Computed values

compound  symmetry  method  density ρ [g/cm³]  nearest-neighbor distance averaged over all atoms [angstrom]  a [angstrom]  ⟨dNN⟩ (K site, 12-fold coordination) [angstrom]
cubic potassium cadmium fluoride  Pm-3m  DFT (PBEsol)  4.073  2.381  4.397  3.109